Simulation summary

Mn₄V₂GeSi [P4/mmm], P4/mmm-ordered, unlike-pair fraction 33% by PBEsol+DMFT => maximum long-time d-shell magnetic moment in the paramagnetic phase 0.371 μ_B, maximum short-time (τ = 0) d-shell moment 1.927 μ_B, quasiparticle mass enhancement 1.456
VZrMg₂N₄ [P2/m] by MS-PBEl => calculated E_gap 0.00 eV
Li₂TeS₄ [I-42m] by HSE06 hybrid DFT => calculated E_gap 2.73 eV
CaH₂S₂ [P-3m1], lattice fixed to that of SrH₂S₂ by rVV10 => elastic stiffness constant C33 11.37 GPa, elastic stiffness constant C44 5.59 GPa, isotropic Poisson ratio (VRH) 0.201